DFT results

Task: estimate the r2SCAN+rVV10 result for Ge₃AsTe₄ (Imm2).
Answer: mean atomic volume 26 Å³/atom

Q: What does r2SCAN+rVV10 give for BiThO (P4/nmm)?
A: The mean atomic volume is 22 Å³/atom.

Q: What does r²SCAN give for NiOsSb4 (P21/c)?
A: The mean atomic volume is 22 Å³/atom.

Q: What does r²SCAN give for Cu3GaAl8O15 (P1)?
A: The mean atomic volume is 10 Å³/atom.